First-principles data

Calculations on a surface O atom (bonded to H and 2 Zn; donating an H bond to O; 0.1 Å above the adsorbate-free surface's top heavy atom) beside intact adsorbed C2H4 on (0001)-oriented wurtzite-phase ZnO, surface-hydroxylated to 5.6 bridging OH groups/nm² (coverage = 0.92/nm2) with r2SCAN ΔSCF on r2SCAN+rVV10 geometries (remark: the slab has an unscreened polarization field; a bond of the surface opens) yield an O 1s final-state shift vs. the substrate line of 0.92 eV.